Simulation summary

According to DFT (r2SCAN), a slab model of the (100) surface of La2IrGe (about 11 Å thick (on the ordered crystal's own axes), with Sc for the outermost La) has a work function Φ of 3.4 eV. At the DFT-PBEsol level, the (100) surface of Ti2Co2Al (P4/mbm) (13.5 Å film) shows a work function Φ of 3.8 eV. According to HSE12s, the (11-20) surface of Zr2W2C3 (R-3m) (6.3 Å film) has a work function Φ of 3.3 eV. According to DFT-PBEsol, the (100) surface of Y4ScAs5 (I4/m) (9.0 Å film) has a work function Φ of 4.1 eV.